First-principles data

[GGA-PBEsol] L12 Ni₃In, uniaxial [001] strain of +2.4%: average DOS within approximately ±0.2 eV of the Fermi level = 1.048 states/eV per atom, average band velocity magnitude at E_F = 2.275 10⁵ m/s, spin polarization near the Fermi level = -46.10 %, maximum local spin moment = 0.253 μ_B, total energy per atom referenced to zero strain = 2.595 meV/atom, uniaxial stress σ (positive in tension) = 2.858 GPa
[optB86b-vdW] Ba1 Ge6 Pt2 Sr1 [Amm2], uniaxial [001] strain of -0.5%: average DOS within approximately ±0.2 eV of the Fermi level = 0.327 states/eV per atom